DFT results

compound & space group & case & functional & remark & result \\
\hline
single W adatom on a coherently strained Ru bilayer on a substrate of Cu(111) & - & - & transition-state theory on PBEsol & not checked against measurements; the adatom is partly embedded, or the surface buckles under it; probably depends on the cell's size; the added element's arrangement is assumed; the prefactor is assumed, and may be tenfold off & hop frequency per pathway in the easiest direction at 25 °C 4.5 s⁻¹; hop frequency per pathway in the easiest direction at 100 °C 1600 s⁻¹; hop frequency per pathway in the easiest direction at 250 °C 1.3e+06 s⁻¹; hop frequency per pathway in the easiest direction at 400 °C 5.9e+07 s⁻¹ \\
hydroxylated anatase TiO2(001) surface with a terminal OH density of 4.7 nm⁻² & - & reaction O-H* + O-TiBr3* → (O)2TiBr2* + HBr (later ligand exchange; following O-H* + TiBr4 → O-TiBr3* + HBr; the grafted Ti is bonded to one O and one OH of the surface), A = 1.28 nm² per surface cell & ωB97M-V//r2SCAN+rVV10 & not checked against measurements & E_rxn to fully separated products 0.37 eV; reaction energy to the adsorbed products, before desorption 0.09 eV; energy required to desorb the gaseous product 0.29 eV \\
β-ZrF4(100) plus one ZrF4 formula unit & - & reaction ZrI4* → ZrI4(g) at the added Zr atom (originally bonded to 6 F), surface area of 1.54 nm² per cell & rev-vdW-DF2//r2SCAN+rVV10 & not checked against measurements & energy to desorb the etch product 0.68 eV \\
reaction RuO(cymene)* → Ru(cymene)* + O* on Ru(10-15) precovered with 8.9 O per nm² & - & 1.69 nm² cell, cymene: p-cymene & harmonic transition-state theory on r2SCAN+rVV10//rev-vdW-DF2 & the same calculation in rev-vdW-DF2 missed its lab check on clean surfaces' barriers; the layer rearranges into a lower form than its reference; the layer has a lower arrangement that the search missed; the search may have missed a lower arrangement of the layer & base-10 logarithm of the per-site reverse rate constant in s⁻¹ at 300 °C and unit coverages 1.5 \\
zirconium silicate (ZrSiO4) & I4_1/amd & F_O-V_Zr, charge 0, spin 1/2, about C1 symmetry, nucleus: Si with 4 O at 1.60 to 1.69 Å, 1.69 Å from the atom with the most spin & HSE06 & this charge is never the stable one; the isotropic part lacks core polarization & isotropic part of the ²⁹Si hyperfine tensor 32.9 MHz; ²⁹Si anisotropic hyperfine parameter b (with A∥ = a + 2b) -0.99 MHz \\
wurtzite zinc oxide & - & Li_Zn-Mg_Zn, charge 0, spin 1/2, about Cs symmetry, nucleus: Zn with 4 O at 1.93 to 2.02 Å, 2.02 Å from the atom with the most spin & HSE06 & - & C_Q(⁶⁷Zn) 17.5 MHz; nuclear quadrupole coupling asymmetry η 0.06; site spin magnetisation (Voronoi-cell integration) 0.009 electrons; site-projected net spin of s character (PAW sphere) -0.005 electrons; site-projected net spin of p character (PAW sphere) -0.006 electrons; atomic d spin population ρ_d (PAW sphere) 0.022 electrons \\
α-cristobalite SiO2(101) at a hydroxyl coverage of 4.9 nm⁻² (one OH per silanol Si) & - & reaction O-Zr(NEtMe)3* + H2O + H2O → O-Zr(NEtMe)2(OH)* + HNEtMe + H2O (co-reactant's ligand exchange; following O-H* + Zr(NEtMe)4 → O-Zr(NEtMe)3* + HNEtMe; the grafted Zr is bonded to one O and one OH of the surface), in-plane supercell area of 1.63 nm² & r2SCAN+rVV10 & - & calculated thin-slab band gap including surface states before the reaction 3.58 eV \\
zinc-blende ZnSe & F-43m & Au_Zn defect, spin state with total moment 2 μB for defect charge +1 and 1 μB for defect charge 0 & HSE06 & - & donor level (+1/0) above E_v 0.13 eV; donor level (+1/0) below E_c 2.29 eV \\
reaction Mo(CH2CHCH2)Cp(CO)2* → Mo(CH2CHCH2)Cp(CO)* + CO* on Mo(110) precovered with 9.1 CO per nm² & - & in-plane cell area 1.75 nm² & RPBE//rev-vdW-DF2 & any barrier to entering the layer is left out & transition-state energy referenced to the vapour-phase reactant 3.00 eV \\
otherwise H-terminated diamond(001)-(2×1) surface & - & reaction H2O(g) → OH* + H* (dissociative adsorption) at the two atoms of one dimer (bare C and bare C), A = 1.01 nm² per surface cell & r2SCAN+rVV10 & - & d_O-C (new bond, final state) 1.42 Å; d_H-C (new bond, final state) 1.10 Å \\
reaction IrCl(CO)3* → IrCl(CO)2* + CO* on Si-terminated IrSi(011) (axes b < a < c) precovered with 19.1 Ir per nm² & - & in-plane cell area 1.57 nm² & r2SCAN+rVV10//rev-vdW-DF2 & the same calculation in rev-vdW-DF2 missed its lab check on clean surfaces' barriers; the top lies below the separated reactants or products & transition-state energy referenced to the vapour-phase reactant -3.90 eV \\
zinc-blende gallium arsenide & - & N_As-Zn_Ga, net charge -1 e & r2SCAN & such values missed their lab check, which had only other elements; one k-point can split like atoms by about 0.3 eV & Ga 2p ΔBE (initial state, defective minus perfect crystal, 3-atom average at 2.5 Å from the defect center) 0.09 eV; Ga 2p ΔBE (initial state, defective minus perfect crystal, 5-atom average at 4.3 Å from the defect center) -0.35 eV \\